First-principles data

| compound | system | functional | remark | result |
|---|---|---|---|---|
| bimolecular surface reaction of Al(CH3)3 and MoO2Cl2 adsorbates to Al(CH3)3Cl and MoO2Cl adsorbates on the (111) face of molybdenum | - | RPBE//rev-vdW-DF2 | this method puts whole depositions too far uphill | ΔrE for separately adsorbed species 0.72 eV |
| a-Al2O3 with a surface OH coverage of 7.2 per nm² | reaction [C6H6N]* + WF6 → F* + [C6H6N]WF5 at a full inhibitor layer of aniline (bound by aniline + OH* → C6H6N* + H2O; 4.5 per nm²), 1.11 nm² cell | HSE06-D3(BJ)//r2SCAN+rVV10 | not checked against measurements; one patch of a glass that a learned potential made; the slab has a lower form | reaction energy including product desorption, relative to the separated reactants 0.75 eV |
| bare Ru(0001) | reaction [I]* + HfCl4 → Cl* + [I]HfCl3 at a full inhibitor layer of iodoethane (bound by EtI → C2H4* + I* + ½ H2; 2.5 per nm²), 1.57 nm² cell | optB88-vdW//r2SCAN+rVV10 | not checked against measurements | reaction energy including product desorption, relative to the separated reactants 1.21 eV |
| reaction Ir(cod)(Cp)* → Ir(cod)* + (Cp)* on Ir(111) | cod: 1,5-cyclooctadiene | rev-vdW-DF2 | this method puts whole depositions too far uphill | ΔrE for separately adsorbed species -2.90 eV |
| bare (111) face of platinum | reaction Ru(tmm)(CO)3 → Ru(tmm)(CO)2* + CO* (Ru(tmm)(CO)3 = tricarbonyl(trimethylenemethane)ruthenium) at a full inhibitor layer of acetylacetone (enol) (bound by Hacac → C5H7O2* + ½ H2; 2.4 per nm²), 1.67 nm² cell | optB88-vdW//r2SCAN+rVV10 | not checked against measurements | ΔE_rxn (separated reactants → adsorbed products) -0.64 eV |
| a-HfO2 with a surface OH coverage of 6.7 per nm² | reaction O-H* + Hf(NMe2)4 → O-Hf(NMe2)3* + HNMe2 (Hf(NMe2)4 = tetrakis(dimethylamido)hafnium) at a full inhibitor layer of chlorotrimethylsilane (bound by SiMe3Cl + H* → SiC3H9* + HCl; 2.5 per nm²), less one molecule per cell,, 1.19 nm² cell | r2SCAN+rVV10 | not checked against measurements; one patch of a glass that a learned potential made | ΔE_rxn (separated reactants → adsorbed products) -1.73 eV; reaction energy including product desorption, relative to the separated reactants -1.46 eV |
| loss of one H atom from adsorbed CHNH2 to the Hf/N-terminated HfN(100) surface, leaving CHNH* and H* | - | RPBE//rev-vdW-DF2 | not checked against measurements; the program warned about an electronic state | ΔrE for separately adsorbed species -1.17 eV |
| hydrogenated amorphous silicon (a-Si:H) containing 10% hydrogen (H12Si108 supercell) | reaction Si-Si + HF → Si-F + H-Si of one molecule with one Si-Si bond, at one 2.36 Å bond picked as typical, with the attacked Si bonded to 4 Si, and the leaving Si to 4 Si at angles of 88°, 102° and 111° to the bond | rev-vdW-DF2 on r2SCAN+rVV10 geometries | the same calculation in r2SCAN+rVV10 missed its lab check on reaction energies; a learned potential made the glass; other bonds change too; some cells of the glass have a lower form | reaction energy relative to the gas-phase molecule and the pristine glass (negative = exothermic) 0.10 eV |
| the reaction SiI2* → SiI* + I* on Si-terminated CoSi2(111) | - | RPBE//rev-vdW-DF2 | not checked against measurements | ΔrE for separately adsorbed species -0.51 eV |
| hydrogen-passivated silicon (001) surface with 2×1 periodicity | reaction H(g) + H* → H2(g) (abstraction by a radical) at a surface Ge atom next to Si, 2.36 nm² cell | HSE06-D3(BJ)//r2SCAN+rVV10 with a CCSD(T) cluster correction | not checked against measurements | E_rxn (separated products vs. separated reactants) -1.40 eV; ΔE_rxn from the separated reactants to the adsorbed products, prior to desorption -1.44 eV; desorption energy of the gaseous product 0.03 eV |
| C2H2* → CHC* + H* on Si-precovered Ni/Si-terminated NiSi(111) (13.0 Si/nm²) | 1.16 nm² cell | RPBE//rev-vdW-DF2 | not checked against measurements | ΔrE for separately adsorbed species 0.56 eV |
| bare (0001) face of cobalt | reaction MoO2Cl2 → MoOCl2* + O*, 0.84 nm² cell | RPBE//r2SCAN+rVV10 | not checked against measurements; the product is barely a minimum | ΔE_rxn (separated reactants → adsorbed products) 0.11 eV |
| CH3O_ads → HCHO_ads + H_ads on silicon-terminated NbSi2(10-12) | - | rev-vdW-DF2 | not checked against measurements; the surface itself rearranges | ΔrE for separately adsorbed species 0.26 eV |
| the reaction CH2NH2* → CHNH2* + H* on Al-terminated RuAl(100) | - | r2SCAN+rVV10//rev-vdW-DF2 | not checked against measurements | ΔrE for separately adsorbed species 1.22 eV |
| scission of SiHI2* into SiHI* and I* on the (011) face of PtSi terminated by Si (axes b < a < c) | - | r2SCAN+rVV10//rev-vdW-DF2 | not checked against measurements | ΔrE for separately adsorbed species -0.43 eV |
| amorphous-phase Zn2SiO4 | reaction Si-O + HF → Si-F + H-O of one molecule with one Si-O bond, at one 1.64 Å bond picked for a low transition state, with the attacked Si bonded to 4 O, and the leaving O to 1 Si and 2 Zn at angles of 108° and 125° to the bond | r2SCAN on r2SCAN+rVV10 geometries | the same calculation in r2SCAN+rVV10 missed its lab check on reaction energies; a learned potential made the glass; other bonds change too; the search is unsure in glasses with a metal; includes a lasting rearrangement of the glass | reaction energy relative to the gas-phase molecule and the pristine glass (negative = exothermic) -0.38 eV |
| H-terminated Si(110) (except at the reaction site) | reaction Si2H5* + H* → SiH2* + SiH4(g) (elimination from an adsorbed fragment; the group's SiH3 leaves with the other site's H, and its Si atom bonds to that site) at two bonded surface atoms (Si-Si2H5 and Si-H), 1.25 nm² cell | HSE06-D3(BJ)//r2SCAN+rVV10 with a CCSD(T) cluster correction | not checked against measurements | ΔE_rxn (to separated products) 1.76 eV; reaction energy (to the adsorbed products, before desorption) 1.56 eV; desorption energy of the gas-phase product 0.20 eV |
| (3 NH2 + 1 NH3) per 4 top Al atoms on AlN(0001) | reaction N-H* + MoOF4 → N-MoF4(OH)*, 1.00 nm² cell | r2SCAN+rVV10 | not checked against measurements; other bonds change too; the polar slab has an unscreened field | ΔE, separated reactants → adsorbed products, annealed surface -1.24 eV |
| reaction SiCH3* + H* → CH4* + Si* on Si-terminated Mo3Si(110) | - | rev-vdW-DF2 | not checked against measurements | ΔrE for separately adsorbed species -0.10 eV |
| reaction Ni(cyclo[C(CHCH3)CHCHCHCH])(EtCp)* → Ni(EtCp)* + cyclo[C(CHCH3)CHCHCHCH]* on Ni(111) | - | rev-vdW-DF2 | this method puts whole depositions too far uphill | ΔrE for separately adsorbed species -0.31 eV |
| fluorinated bixbyite In2O3(111), with 3.4 F per nm² | ligand transfer F* + Si(CH3)3(NMe2) → NMe2* + SiF(CH3)3, which hands NMe2 to a top In atom (originally bonded to 3 O and 3 F), 1.78 nm² cell | RPBE//r2SCAN+rVV10 | not checked against measurements; the product has a lower form | reaction energy at infinite separation of both reactants and products 0.72 eV |
| reaction Zr(CH3NCH2)(N(CH3)2)3* → Zr(N(CH3)2)3* + CH3NCH2* on Si-terminated ZrSi2(021) (axes c < a < b) | - | rev-vdW-DF2 | this method puts whole depositions too far uphill | ΔrE for separately adsorbed species 0.08 eV |
| bare (111) face of copper | reaction C2H3O2* → C2H3O* + O* at a full inhibitor layer of acetic acid (bound by AcOH → C2H3O2* + ½ H2; 6.7 per nm²), 1.48 nm² cell | rev-vdW-DF2//r2SCAN+rVV10 | r2SCAN+rVV10 missed its lab check on layers' densities and losses; the products may lie far above their lowest places | reaction energy excluding product desorption 2.28 eV |
| reaction Rh(cyclo[CH2CH2CHCHCH2CHCHCH])(Cp)* → Rh(Cp)* + cyclo[CH2CH2CHCHCH2CHCHCH]* on Rh(111) | - | optB88-vdW//rev-vdW-DF2 | this method puts whole depositions too far uphill; a bond is so stretched that an adsorbate may be little more than its pieces | ΔrE for separately adsorbed species -0.29 eV |